{"formula": "Ta7Zn6", "sg": "R-3m", "xc": "r²SCAN", "density [g/cm³]": 13.40, "mean distance to the nearest neighbour [Å]": 2.625, "lattice constant a [Å]": 5.051, "lattice constant c [Å]": 27.91, "mean distance from the Zn site to its 12 nearest neighbours [Å]": 2.768}
{"formula": "As1 Mg1 Sb1 Si1", "sg": "I212121", "xc": "PET-MAD-S 1.6 (machine-learned potential)", "formation energy [eV per atom]": -0.24}
{"formula": "C6H6N2O2Te", "sg": "P-1", "case": "pressurized to 1 GPa", "xc": "r2SCAN+D3(BJ)", "lowest optical phonon at the zone centre (negative if imaginary) [cm⁻¹]": 37.63}
{"formula": "Lu2 Ni2 O7", "sg": "Fd-3m", "xc": "mBJ", "electron effective mass [electron masses]": 0.96}
{"formula": "Ni3Co7", "sg": "C2/m", "case": "on the lattice of Ni3Cu7", "xc": "SOGGA11", "density of states within about 0.2 eV of the Fermi level [states/eV per atom]": 1.191, "spin polarisation near the Fermi level [%]": -71.54, "largest spin moment on one atom [μB]": 1.657}
{"formula": "W2TiVO8", "sg": "Cmmm", "xc": "HSE06", "remark": "not the ground state", "calculated band gap [eV]": 0.00}
{"formula": "MnTe2 (manganese ditelluride)", "sg": "R-3m", "xc": "rev-vdW-DF2", "density of states within about 0.2 eV of the Fermi level [states/eV per atom]": 0.726, "spin polarisation near the Fermi level [%]": -17.39, "largest spin moment on one atom [μB]": 2.927, "observed": "MnTe2 (cubic, Pa-3): ordered moment = 5 μB (for Mn, 4.2 K)"}
{"formula": "Mn6 O1", "sg": "P-31m", "case": "under uniaxial strain of -1.5% in the [11-20] direction", "xc": "r²SCAN", "density of states within about 0.2 eV of the Fermi level [states/eV per atom]": 1.042, "energy relative to the unstrained cell [meV/atom]": 2.090, "uniaxial stress, positive in tension [GPa]": -4.381}